Computed values

## BaPt2InSn [P2_1/m]
DFT-HSE06 results
remark: doubtful: it includes the strain energy of another functional's geometry
formation energy: -0.86 eV per atom